Calculated properties

[PBEsol] anti-CdCl2-type caesium oxide (R-3m), at 4.5 GPa: average electron effective mass = 0.32 mₑ